| compound | system | theory | remark | E_rel with respect to O_ads [eV] |
|---|---|---|---|---|
| Ru/Si-terminated CsCl-type RuSi(110) slab with O in a subsurface interstitial position | the most weakly bound atom of an adsorbed layer of 9.6 O atoms/nm² (7 per cell), with the others left on the surface, most stable site 2.15 to 4.3 Å deep | BEEF-vdW on rescaled rev-vdW-DF2 geometries | the same calculation in rev-vdW-DF2 missed its lab check on pure metals; the layer reconstructs the surface, and other reconstructions may be lower; a whole plane shifted sideways, so it may depend on the slab's size; reference state: metastable, as a structure with another adatom moved lies lower | 2.95 |
| O in a subsurface interstitial site below the mixed Si–Ti terminated (131) face of C54-phase TiSi2 | axes a < b < c, the most weakly bound atom of an adsorbed layer of 5.4 O atoms/nm² (4 per cell), with the others left on the surface, most stable site 2.15 to 4.3 Å deep | BEEF-vdW on rescaled rev-vdW-DF2 geometries | the same calculation in rev-vdW-DF2 missed its lab check on pure metals | 2.79 |
| subsurface interstitial O under the Pt(111) surface | the most weakly bound atom of an adsorbed layer of 4.2 O atoms/nm² (2 per cell), with the others left on the surface, most stable site up to 2.15 Å deep | rev-vdW-DF2 | this method missed its lab check on pure metals | 1.39 |
| subsurface interstitial O under the Ni/Si-terminated NiSi(010) surface | axes b < a < c, the most weakly bound atom of an adsorbed layer of 5.2 O atoms/nm² (3 per cell), with the others left on the surface, most stable site up to 2.15 Å deep | BEEF-vdW on rescaled rev-vdW-DF2 geometries | the same calculation in rev-vdW-DF2 missed its lab check on pure metals; a whole plane shifted sideways, so it may depend on the slab's size; metastable, as a structure with a displaced host atom lies lower | 1.90 |
| O in a subsurface interstitial site of stepped Ru(10-15) | the most weakly bound atom of an adsorbed layer of 14.8 O atoms/nm² (15 per cell), with the others left on the surface, most stable site up to 2.15 Å deep | RPBE on rescaled rev-vdW-DF2 geometries | the same calculation in rev-vdW-DF2 missed its lab check on pure metals | 1.64 |